First-principles data

r2SCAN+D3(BJ) run on Hf2S2Se4Ti (P-1, no. 2) finished: ρ = 6.220 g cm⁻³, average nearest-neighbor distance = 2.522 angstrom, cell parameter a = 6.300 angstrom, b-axis lattice constant = 6.315 angstrom, unit-cell edge length c = 7.072 angstrom, average bond length from Se to its 3 closest atoms = 2.630 angstrom
r2SCAN run on As7BGa6 (R3m, no. 160), on the lattice of Al6BAs7 finished: average nearest-neighbor distance = 2.373 angstrom, avg. NN distance at the Ga site (4 neighbors) = 2.436 angstrom
PET-OMat-S (machine-learned potential) run on TiTaCoAl5 intermetallic (P4/mmm, no. 123) (remark: not the ground state) finished: shear modulus (VRH average) = 58.61 GPa, VRH Young's modulus = 150.2 GPa, elastic constant C11 = 154.6 GPa, elastic constant C12 = 113.6 GPa, elastic constant C13 = 76.00 GPa, elastic constant C33 = 190.7 GPa
vdW-DF3-opt1 run on ordered Cs1.5Rb0.5Te (P-4m2, no. 115), +1.5% biaxial strain in the (001) plane finished: lowest optical-branch frequency at the BZ center (negative for an imaginary mode) = 37.15 cm^-1
r2SCAN run on scandium indium aluminum nitride (Sc3In3AlN7) (R3m, no. 160) finished: ΔH_f = -1.0 eV/atom
r2SCAN+SOC run on Cu2In intermetallic (I4/mmm, no. 139) finished: ΔH_f = 0.0 eV/atom; vs expt.: Cu2In (η, P63/mmc): formation enthalpy = -24 kJ/mol
SevenNet-l3i5 (machine-learned potential) run on Rh2In2Sn intermetallic (P-3m1, no. 164), +3% biaxial strain in the (0001) plane, other dimensions held finished: lowest optical-branch frequency at the BZ center (negative for an imaginary mode) = 67.02 cm^-1
PET-OMAD-S (machine-learned potential) run on ordered Hg0.25Zn0.75Se0.75Te0.25 (R3m, no. 160) finished: lowest optical-branch frequency at the BZ center (negative for an imaginary mode) = 23.94 cm^-1